Computed values

We ran DFT (r2SCAN) on O interstitial near the interface of SiO2 and Si0.75Ge0.25(110) strained to Si (depth of 3.3 Å in amorphous SiO2 from interface 1, 2 Si neighbor(s) in charge state 0, 2 Si neighbor(s) in charge state -2) (remark: one site in one model; its rebonding leaves an atom further out short of a bond; the same calculation in HSE06 missed its lab check) and found that its transition level above valence band of Si0.75Ge0.25 (0/-1) is 0.13 eV.